Simulation summary

A Ti atom (in F3Ti; bonded to 3 F, and to N of the surface) of the adsorbed product of the step N-H* + TiF4 → N-TiF3* + HF on TiN(111) slab capped by a complete layer of NH in place of the next N plane (at a coverage of 1.08/nm²) was studied in r2SCAN+rVV10 (remark: an idealized termination; the product may have lower forms), where its bond length Ti-F equals 1.80 Å, its bond length Ti-N (to the surface) equals 1.81 Å and its height above the adsorbate-free surface's top heavy atom equals 1.9 Å.